With r2SCAN, we obtain for Rb2VF2Br4 [I4/mmm] a lattice parameter a of 7.554 Å, a c lattice constant of 9.325 Å, a crystallographic density D_x of 3.616 g/cc, a mean NN distance of 2.503 Å and a shortest interatomic distance d_min of 1.773 Å.

With BLYP, we obtain for a neutral missing lead atom (next to 3 S and 3 Se) in Pb7SnS6Se2 [P-1] (32-atom cell, chemical potentials of the pure elements) (remark: doubtful: it includes the strain energy of another functional's geometry) a formation energy E_f of 1.6 eV.

Calculations on a neutral Nb vacancy in NbW [P4/nmm] (32-atom cell) with PBEsol yield a DOS near E_F (about ±0.4 eV) of 0.714 states/eV per atom.

Calculations on a neutral tellurium-on-zinc antisite defect (next to 4 Te) in Cd3Zn2S2Te3 [Imm2] (30 atoms/cell) with LDA yield a calculated width of the largest electronic gap close to E_F of 0.236 eV and a calculated electronic gap between occupied and empty levels of 0.000 eV.

Calculations on the (100) face of Na4InBr5 [I4/m] (slab thickness = 4.8 Å) with r2SCAN+D4 yield a conduction band minimum below the vacuum level of 2.5 eV.

With PET-OMat-S (machine-learned potential), we obtain for Ca3Al2Ge4 [C2/m] a lowest optical-branch frequency at the BZ center (negative for an imaginary mode) of 67.64 cm⁻¹.

With SOGGA, we obtain for a two-dimensional structure of CaTlI3 [P21/m] (3-layer) a valence band maximum below the vacuum level of 5.8 eV.

With MACE-MPA-0 (machine-learned potential), we obtain for a neutral missing palladium atom (site 5 of 5) in PtPd12In3 [P4/mmm] (32-atom cell, chemical potentials of the pure elements) a formation energy E_f of 1.1 eV.

With r2SCAN+SOC, we obtain for a neutral missing zinc atom in Sr2RhZn [R3m] (28 atoms/cell) a DOS near E_F (about ±0.4 eV) of 0.566 states/eV per atom.

Calculations on a neutral missing molybdenum atom (site 4 of 4) in TiNbMo6 [Amm2] (32 atoms/cell) with LDA yield a DOS near E_F (about ±0.4 eV) of 0.736 states/eV per atom.

With HSE06, we obtain for Mn4ZrTiSe8 [P-1] a calculated electronic band gap of 0.0 eV.

With LDA, we obtain for alpha-titanous chloride (remark: doubtful: it includes the strain energy of another functional's geometry) a formation energy per atom of -1.9 eV/atom. When it is measured, the formation enthalpy is -172.5 kcal/mol (BiI3 type, 298 K).

Calculations on the (100) face of Ca4PbTe5 [I4/mmm] (slab thickness = 9.0 Å) with LDA (remark: doubtful: it includes the strain energy of another functional's geometry) yield an E_surf of 0.7 J m⁻².

Calculations on a neutral titanium self-interstitial in Hf2TiGeO8 [P2] (36 atoms/cell) with HSE06 yield a greatest distance moved by any host atom of 1.001 Å.

With rev-vdW-DF2, we obtain for tantalum-site hafnium (next to 8 Ta) in Ta7Mo [C2/m] (1/28 substitution) (remark: doubtful: it includes the strain energy of another functional's geometry) an energy of substitution of 0.4 eV.

Calculations on the (10-10) face of Sc4Rh2NiGa [R-3m] (slab thickness = 6.5 Å) with HSE06 (remark: doubtful: it includes the strain energy of another functional's geometry) yield an E_surf of 1.6 J m⁻².